Simulation summary

Crystal; Symmetry; System; Functional; Remark; Result
AgAs₂; P2₁/c; -; HSE06; -; computed smallest direct gap 1.216 eV
Pt3Al; P4/mbm; Bi substituting for Pt (site 3 of 3), 1 in 24; r2SCAN; -; "a-axis lattice constant 5.510 angstrom; c-axis lattice parameter 7.949 angstrom; relative variation of the volume per atom 2.282 %"
ZrSc₂O; P6₃/mmc; (10-10) slab, film thickness 8.2 Å; LDA; -; work function 3.11 eV
Pb₄GeTe₅; I4; -; PBEsol; -; V/N 32.1 Å3/atom
MnTiTe₄; P-3m1; -; r2SCAN+rVV10; -; "mean density of states in a window of roughly ±0.4 eV centred on EF 0.463 states/eV per atom; near-EF spin polarization 44.58 %; largest local spin magnetic moment μ_spin 3.628 μ_B"
ScAsS3; P21/m; -; LDA; doubtful: it includes the strain energy of another functional's geometry; E_f -1.13 eV/atom
Ru2Ni3Al5; Cmmm; -; GAM; doubtful: it includes the strain energy of another functional's geometry; E_f -0.67 eV/atom
Ca6ZnAl; I4/mmm; (100) surface, 7.9 Å film; HSEsol; -; computed Eg 0.00 eV
Nb₂Ti₃C₂N₃; I4/mmm; -; r2SCAN; -; "a-axis lattice constant 3.073 angstrom; c-axis lattice parameter 21.75 angstrom; mass density 6.394 g/cm3; average nearest-neighbor distance 2.149 angstrom; minimum interatomic distance 2.126 angstrom"
Ag₃Au₄La₂; -; (001) surface slab, ~7 Å thick, indexed on the ordered crystal's axes; LDA; -; mean density of states in a window of roughly ±0.2 eV centred on EF 0.515 states/eV per atom
La2ZnGa3Al4; P-4m2; Si substituting for Ga (5-fold site), 1 in 12; PET-OMAD-S (machine-learned potential); -; substitution energy E_sub 0.09 eV
cubic pyrochlore Ta₂Ca₂O₇; -; Ni dopant on a Ca site, 1 in every 8 substituted; PBEsol; -; "net spin magnetization integrated over the cell 2 μ_B; largest local spin magnetic moment μ_spin 1.428 μ_B"
B2 AlNi; -; Cd dopant on a Ni site, 1 in every 16 substituted; r2SCAN; -; "a-axis lattice constant 2.892 angstrom; mean dopant-site bond length (CN = 8) 2.633 angstrom; relative variation of the volume per atom 3.056 %"
GaScO₃; C2/c; (001) slab, film thickness 10.6 Å; HSE06; -; VBM depth below vacuum 7.31 eV
TaHf₃Se₈; P2/m; atomically thin sheet, 2L; rVV10; -; work function 5.13 eV
Mo3VS6Se2; P3m1; neutral S-on-Se antisite (site 1 of 2), 36-atom cell; rVV10; -; "mean density of states in a window of roughly ±0.4 eV centred on EF 0.169 states/eV per atom; near-EF spin polarization -32.29 %; net spin magnetization integrated over the cell 2.498 μ_B; largest local spin magnetic moment μ_spin 0.766 μ_B"
ordered Si₀.₅Ge₀.₅; Pnnm; (100) slab, d_slab = 11.1 Å, hydrogen termination; LDA; -; electron affinity 3.65 eV
YbNiAl; P-62m; (10-10) surface, 17.1 Å film; HSEsol; doubtful: it includes the strain energy of another functional's geometry; surface energy per unit area 1.19 J m-2
ZrS₃; -; atomically thin sheet; r2SCAN; -; VBM depth below vacuum 6.33 eV
Zr₂HfC₃; P-3m1; (10-10) slab, film thickness 8.5 Å; HSE06; -; mean density of states in a window of roughly ±0.2 eV centred on EF 0.394 states/eV per atom
Mg6GaSn; P4/mmm; neutral Ga-on-Mg antisite (next to 8 Mg and 4 Sn), 32-atom cell; PBEsol; -; mean density of states in a window of roughly ±0.4 eV centred on EF 0.384 states/eV per atom
FeBaP; P4/nmm; (100) slab, film thickness 5.7 Å; PBEsol+DMFT; -; "largest local d moment surviving at long times in the paramagnet 1.741 μ_B; maximum equal-time d-shell moment 2.252 μ_B; mass enhancement m*/m 3.349"
GdNbO4; C2/c; (110) surface, 9.6 Å film; PBEsol; -; total magnetic moment per atom 1.17 Bohr magnetons per atom
ordered Mg₀.₅Cd₀.₅SnO₃; R3; -; r2SCAN; -; "mass density 6.442 g/cm3; average nearest-neighbor distance 2.068 angstrom; a-axis lattice constant 5.394 angstrom; c-axis lattice parameter 14.43 angstrom; average bond length from Cd to its 6 closest atoms 2.346 angstrom; average bond length from Mg to its 6 closest atoms 2.140 angstrom"
Ca2In; Pnma; -; rev-vdW-DF2; -; mean density of states in a window of roughly ±0.4 eV centred on EF 0.783 states/eV per atom
Hf2TiS5Se; Cm; sheet, 2 layers; HSE06+D3; -; VBM depth below vacuum 6.51 eV
PtBa₆S₅; C2/m; Cl dopant on a S site (site 3 of 3), 1 in every 15 substituted; PET-OMat-S+D3(BJ) (machine-learned potential); -; substitution energy E_sub -0.46 eV
Au₂Pd₃Sr; P6/mmm; neutral Au-on-Pd antisite, 36-site supercell, all Δμ = 0 relative to the elemental phases; PET-OMat-S (machine-learned potential); -; formation energy -0.27 eV
Hf2Mo3Si4; P21/c; -; PBEsol; -; V/N 15.2 Å3/atom
ordered Zr₀.₅Ti₀.₅O₂; P2₁; (001) slab, film thickness 10.2 Å; r2SCAN; -; VBM depth below vacuum 4.22 eV
ErSeO3Cl; Pnma; (010) surface, 10.4 Å film; PBEsol; -; "average nearest-neighbor distance 1.952 angstrom; vertical distance between the film's topmost and bottommost nuclei 9.427 angstrom; minimum interatomic distance 1.680 angstrom"
In₃Y₁₀Te₃; P-62m; -; TASK; -; mean density of states in a window of roughly ±0.4 eV centred on EF 0.578 states/eV per atom